With r2SCAN+U+rVV10, we obtain for Cl₅KMnSn (C2/c) a number of electrons in occupied 3p states per K atom of 6.0, an occupied K 3p band center relative to the valence band maximum of -12.87 eV, a number of electrons in occupied 3d states per Mn atom of 5.2, an occupied Mn 3d band center relative to the valence band maximum of -3.52 eV, a number of electrons in occupied 5s states per Sn atom of 1.9 and an occupied Sn 5s band center relative to the valence band maximum of -4.65 eV.
Calculations on AuMg₂NNi (P4/mmm) with r²SCAN yield an ε2 at 3 eV excluding the intraband (Drude) term of 8.9 and an ε2 at 5 eV excluding the intraband (Drude) term of 5.5.
Calculations on AlMg₄Sn₃Sr₂ (P4̄m2) with r²SCAN yield a CIELAB lightness of 75, an a* coordinate in CIELAB color space of -3, a CIELAB b* of -6 and a CIELAB chroma C* of 7.
Calculations on MgVBO4 (Cmcm) with r2SCAN+U yield a net spin moment of 0.00 μB per atom.
With r²SCAN, we obtain for Ba₄O₁₂Ru₃Sr (P6₃mc) an electron DOS effective mass of 7.8 m_e, an effective DOS Nc (T = 300 K) of 5.5e+20 per cm³, a spacing of the two lowest conduction bands in the spin channel of the CBM of 0.00 eV, a spin splitting between the conduction band edges of 0.06 eV, a mh* of 4.8 m_e and a hole density-of-states effective mass of 3.3 m_e.
With r²SCAN, we obtain for CaLiNp₂O₈ (C2/m) a magnetisation μ0M of 0.071 T and a spin polarization at the Fermi level of 100 %.
With r²SCAN, we obtain for Ag₃Zn (P4/mmm) a Fermi-level density of states of 0.27 per eV per atom.
With r²SCAN, we obtain for rock salt hafnium nitride (Fm3̄m) an average Bader volume of Hf of 11.1 Å3 and an average Bader volume of N of 12.1 Å3.
With r2SCAN+rVV10, we obtain for C10H8ClCuN2S (P-1) a copper electric field gradient (Vzz) of 3.75 ×10²¹ V/m², an asymmetry parameter of the electric field gradient at Cu of 0.64, an absolute value of the nuclear quadrupole coupling constant of copper of 19.9 MHz, a position of the highest-frequency peak in the copper NQR spectrum of 10.6 MHz, a sulfur electric field gradient (Vzz) of 19.8 ×10²¹ V/m² and an asymmetry parameter of the electric field gradient at S of 0.45.
With HSE06, we obtain for Ba₂CaN₄W (Fddd) a computed energy gap of 2.87 eV.
Calculations on Cl₆CrSrTl (P3̄1c) with r2SCAN+U+rVV10 yield an average partial charge on thallium by Bader partitioning of 0.79 e, an average partial charge on strontium by Bader partitioning of 1.64 e, an average partial charge on chromium by Bader partitioning of 1.67 e and an average partial charge on chlorine by Bader partitioning of -0.68 e.
Calculations on InPtZnZr (F4̄3m) with r²SCAN yield a bandgap calculated with spin–orbit coupling (SOC) of 0.00 eV.
With r²SCAN, we obtain for F₈GaKSn₂ (P1̄) a valence-band separation Ev1 − Ev2 of 0.71 eV.
Calculations on CsHfNO (Pca2₁) with r²SCAN yield an E_form of -2.07 eV/atom.
With r²SCAN, we obtain for MgTi3Ni4 (R-3m) an average partial charge on magnesium by Bader partitioning of 1.56 e, an average partial charge on titanium by Bader partitioning of 1.35 e and an average partial charge on nickel by Bader partitioning of -1.40 e.
Calculations on I₄LiMnTl (I4̄) with r2SCAN+U+rVV10 yield an effective mass of conduction electrons within the a–b plane of 3.3 m_e and a me* along c of 2.6 m_e.
Calculations on Fe₁₀ScSi₂ (Immm) with r²SCAN yield an elastic modulus c44 of 70.0 GPa, an elastic modulus c55 of 77.9 GPa and an elastic modulus c66 of 92.9 GPa.
Calculations on GaMg₃Zn₂ (P4/mmm) with r²SCAN yield a free-carrier plasma frequency of 8.66 eV, a vF,rms of 13.0 ×10⁵ m/s, a resistivity–mean free path product (ρλ) of 8.90 ×10⁻¹⁶ Ω m², a lowest plasma frequency ωp of 8.59 eV, an ωp,max of 8.69 eV and a ρλ along the most favorable axis of 8.86 ×10⁻¹⁶ Ω m².
Calculations on BiCuSe₂ (Pnma) with r2SCAN+rVV10 yield an elastic modulus c11 of 83.6 GPa, an elastic modulus c12 of 28.2 GPa, an elastic modulus c13 of 35.7 GPa, an elastic modulus c22 of 90.4 GPa, an elastic modulus c23 of 45.4 GPa and an elastic modulus c33 of 70.4 GPa.
Calculations on BaMnO₈V₂ (P3̄) with r2SCAN+U yield a magnetisation μ0M of 0.21 T.
Calculations on Br₃CsRb₂ (Immm) with r²SCAN yield a r2SCAN band gap without spin-orbit coupling of 4.95 eV.
Calculations on Ag4Au3In (C2/m) with r²SCAN yield an indium electric field gradient (Vzz) of -2.22 ×10²¹ V/m², an asymmetry parameter of the electric field gradient at In of 0.63, an absolute value of the nuclear quadrupole coupling constant of indium of 41.5 MHz and a position of the highest-frequency peak in the indium NQR spectrum of 6.68 MHz.
Calculations on Al₂NbNi₉ (P4/mmm) with r²SCAN yield an energy width ΔE of the hyperbolic window of 0.00 eV and a mean imaginary dielectric constant ε₂ due to interband transitions at wavelengths of 800 to 2500 nm of 53.
With r2SCAN+U, we obtain for vanadium fluorophosphate (P1̄) a closest P–O contact distance of 1.49 Å, a closest V–F contact distance of 1.73 Å and a closest V–O contact distance of 1.84 Å.
Calculations on Ti6RuAs2 (P-62m) with r²SCAN yield an energy width ΔE of the hyperbolic window of 0.00 eV and a mean imaginary dielectric constant ε₂ due to interband transitions at wavelengths of 800 to 2500 nm of 45.
Calculations on HfPt₆V (P4/mmm) with r²SCAN yield an elastic modulus c11 of 352 GPa, an elastic modulus c12 of 199 GPa, an elastic modulus c13 of 195 GPa, an elastic modulus c33 of 356 GPa, an elastic modulus c44 of 135 GPa and an elastic modulus c66 of 141 GPa.
With HSE06, we obtain for NiO₄SnZn (Imma) a largest sphere-integrated Ni moment magnitude of 1.71 μ_B.
Calculations on Ag₂CuF₆Rh (P2₁/c) with r²SCAN yield an E above hull of 68 meV per atom, a cohesive energy per atom of 3.50 eV/atom and a D_calc of 6.42 g/cm^3.
Calculations on AgAu₄BaIn₂ (R3̄m) with r²SCAN yield a number of electrons in occupied 5p states per Ba atom of 6.0, a centre of gravity of the occupied Ba 5p states with respect to the Fermi energy of -13.61 eV, a number of electrons in occupied 4d states per Ag atom of 9.9, a centre of gravity of the occupied Ag 4d states with respect to the Fermi energy of -4.74 eV, a number of electrons in occupied 5d states per Au atom of 9.7 and a centre of gravity of the occupied Au 5d states with respect to the Fermi energy of -4.49 eV.
With r²SCAN, we obtain for Ag₃Ca₂Ga₄Zn (P4̄m2) a 400–700 nm absorption cross section per volume of a sphere in water in the small-particle limit of 29 μm²/μm³ and a 700–1350 nm absorption cross section per volume of a sphere in water in the small-particle limit of 3.6 μm²/μm³.
Calculations on Sn₂TiV₅ (P4̄m2) with r²SCAN yield an elastic shear modulus of 61.9 GPa, an elastic modulus (E) of 158 GPa, a Poisson coefficient of 0.27, a D_calc of 6.90 g/cm^3, a K of 117 GPa and an A^U of 0.27.
With r²SCAN, we obtain for ordered Hf₀.₅Ti₀.₅CuSi₂ (P4mm) a (ρλ)_max (worst transport axis) of 19.1 ×10⁻¹⁶ Ω m².